Computed values

amorphous In-Zn oxide (In:Zn = 2:1), O atom (bonded to 3 In and 1 Zn; 3.78 Å from the defect) at an O vacancy holding two H (charge +2; as one H on metal and a hydroxyl; the missing O was bonded to 4 In; nearest metals In at 2.1 Å, In at 2.3 Å, In at 2.3 Å, In at 2.7 Å and Zn at 3.7 Å) by DFT (r2SCAN) (remark: such values missed their lab check; a learned potential made the glass) → ¹⁷O C_Q 2.16 MHz, electric-field-gradient (EFG) asymmetry η 0.82
a-In–Ga–Zn–O with cation ratio In:Ga:Zn = 1:4:1, O atom (of a hydroxyl; neighbours Ga at 1.93 Å (which has 4 O), In at 2.21 Å (5 O); H at 0.974 Å; 0.97 Å from the defect) at interstitial H (charge +1; as a hydroxyl; nearest metals Ga at 2.4 Å, Ga at 2.6 Å, In at 2.6 Å, Zn at 2.8 Å and In at 3.3 Å) by LAK on r²SCAN geometries (remark: such values missed their lab check; a learned potential made the glass; includes a lasting rearrangement of the glass) → ¹⁷O C_Q 7.33 MHz, electric-field-gradient (EFG) asymmetry η 0.71
amorphous ternary oxide containing indium and gallium in a mole ratio of 1 to 1, O atom (bonded to 1 In and 2 Ga; 2.68 Å from the defect) at interstitial H (charge -1; as H on metal; nearest metals Ga at 1.7 Å, Ga at 2.0 Å, In at 3.1 Å, In at 3.1 Å and In at 3.3 Å) by HSE06 on r²SCAN geometries (remark: such values missed their lab check; a learned potential made the glass; usually not the lowest form at this charge) → ¹⁷O C_Q 5.54 MHz
a-In–Ga–Zn–O with cation ratio In:Ga:Zn = 2:3:1, O atom (bonded to 1 In and 2 Ga; 3.24 Å from the defect) at an O vacancy (charge 0; the missing O was bonded to 1 In, 1 Ga and 1 Zn; nearest metals In at 1.8 Å, Ga at 2.0 Å, Zn at 2.2 Å, In at 3.3 Å and In at 3.5 Å) by DFT (r2SCAN) (remark: such values missed their lab check; a learned potential made the glass; includes a lasting rearrangement of the glass) → ¹⁷O C_Q 5.25 MHz, electric-field-gradient (EFG) asymmetry η 0.04
amorphous Ga-Zn oxide (Ga:Zn = 2:1), O atom (bonded to 2 Ga and 2 Zn; 3.74 Å from the defect) at an O vacancy holding one H (charge +1; as H on metal; the missing O was bonded to 2 Ga and 1 Zn; nearest metals Ga at 1.7 Å, Zn at 1.8 Å, Ga at 3.0 Å, Zn at 3.3 Å and Ga at 3.5 Å) by LAK on r²SCAN geometries (remark: such values missed their lab check; a learned potential made the glass) → ¹⁷O C_Q -2.44 MHz
amorphous ternary oxide containing gallium and zinc in a mole ratio of 5 to 1, O atom (bonded to 3 Ga and 1 Zn; to 3 Ga without the defect; 2.86 Å from the defect) at an O vacancy holding two H (charge 0; as two H on metals; the missing O was bonded to 3 Ga; nearest metals Ga at 1.9 Å, Ga at 2.1 Å, Ga at 2.6 Å, Ga at 3.0 Å and Ga at 3.4 Å) by HSE06 on r²SCAN geometries (remark: such values missed their lab check; a learned potential made the glass) → ¹⁷O C_Q -3.64 MHz
amorphous ternary oxide containing gallium and zinc in a mole ratio of 1 to 2, O atom (bonded to 1 Ga and 3 Zn; 2.92 Å from the defect) at an O vacancy holding one H (charge -1; as H on metal; the missing O was bonded to 2 Ga and 1 Zn; nearest metals Zn at 1.8 Å, Ga at 1.9 Å, Ga at 2.1 Å, Zn at 2.7 Å and Ga at 3.4 Å) by DFT (r2SCAN) (remark: such values missed their lab check; a learned potential made the glass; metals trap two of the electrons, and in HSE06 such forms are almost never as stable as charge +1) → ¹⁷O C_Q -1.53 MHz, electric-field-gradient (EFG) asymmetry η 0.66
a-In–Ga–Zn–O with cation ratio In:Ga:Zn = 2:1:2, O atom (bonded to 1 Ga and 3 Zn; 3.21 Å from the defect) at interstitial H (charge +1; as a hydroxyl; nearest metals Ga at 2.4 Å, Zn at 2.4 Å, Ga at 2.9 Å, Zn at 3.0 Å and In at 3.3 Å) by DFT (r2SCAN) (remark: such values missed their lab check; a learned potential made the glass) → ¹⁷O C_Q 3.98 MHz, electric-field-gradient (EFG) asymmetry η 0.51